{"compound": "hydroxylated (-111) surface of monoclinic HfO2 with 2.3 terminal and 2.3 bridging OH groups per nm²", "system": "surface Hf atom (bonded to 6 O, and to O of the adsorbate; 1.8 Å below the adsorbate-free surface's top heavy atom; one of 2 alike) beside the adsorbed product of the step OH* + MeSO3H → O3SMe* + H2O, adsorbed at an areal density of 0.76/nm²", "method": "PBEsol ΔSCF on r2SCAN+rVV10 geometries", "remark": "its lab check passed, but had no case like this; its calibration, in a metal, may not carry over; the product may have lower forms; less sure for a transition metal in a compound", "core-level Hf 4f7/2 binding energy (from the vacuum level of the adsorbate-free surface, calibrated to one measured line) [eV]": 21.11}